First-principles data

formula  space group  case  theory  result
PrVOSe2  C2/m  -1.5% biaxial strain in the (001) plane  PBEsol+DMFT  maximum long-time d-shell magnetic moment in the paramagnetic phase 2.127 μB; max. instantaneous d moment 2.515 μB
Cu6SnO8  Fm-3m  at 6 GPa  PBEsol+DMFT  maximum long-time d-shell magnetic moment in the paramagnetic phase 0.802 μB; max. instantaneous d moment 0.923 μB
Mo<sub>3</sub>Ge  Pm-3m, cubic  -  PBEsol+DMFT  maximum long-time d-shell magnetic moment in the paramagnetic phase 0.141 μB; max. instantaneous d moment 1.728 μB; m*/m<sub>band</sub> 1.137
W<sub>2</sub>Mo<sub>2</sub>CrN<sub>5</sub>  P3m1, trigonal  pressure: 15 GPa  PBEsol+DMFT  maximum long-time d-shell magnetic moment in the paramagnetic phase 1.310 μB; max. instantaneous d moment 2.321 μB; m*/m<sub>band</sub> 1.505